cubic diindium trioxide, Na_{In} center, net charge -1, electron spin 1/2, host In site with 6 bonds to O averaging 2.18 Å, symmetry close to C1
functional: DD-PBE0 on HSE06 geometries
remark: this charge is never the stable one
total net spin on indium atoms: -0.02 electrons
total net spin on sodium atoms: 0.00 electrons
total net spin on oxygen atoms: 1.02 electrons